[GGA-PBE] orthorhombic WHfSi2 (Pmc21, orthorhombic): theoretical electronic band gap = 0.00 eV
[GW (G0W0 from LDA)] tetragonal Cs2ClBr (P4/mmm, tetragonal), (001) plane strained biaxially by +1.2%: theoretical electronic band gap = 6.96 eV
[PET-OMAD-S (machine-learned potential)] tetragonal Li4SrSe2Br2 (P4/mmm, tetragonal), -0.75% strain applied along the [110] axis: strain energy = 0.178 meV per atom, σ (uniaxial, tension positive) = -0.302 GPa
[GGA-PBEsol] cubic NiTi2 (Fm-3m, cubic): lowest optical phonon frequency at Γ (imaginary shown as negative) = 228.6 cm^-1
[GW (G0W0 from PBEsol)] GaAlAs2 (P3m1), +3.6% biaxial strain in the (0001) plane, other dimensions held: theoretical smallest direct gap = 1.173 eV
[GGA-PBEsol] tetragonal WReO6 (P4/mmm, tetragonal), lattice parameters set to WMoO6 values: electronic DOS in a window of about ±0.2 eV centered on the Fermi energy = 0.168 states/eV per atom
[GGA-PBE] orthorhombic CsGeI2Br (Pmmm, orthorhombic), (001) biaxial strain, ε∥ = +2%, ε⊥ = 0 (remark: without LO-TO splitting): ω_max(Γ) = 126 cm^-1
[GGA-PBE] tetragonal La2MoFeGe2 (P-4m2, tetragonal): theoretical electronic band gap = 0.00 eV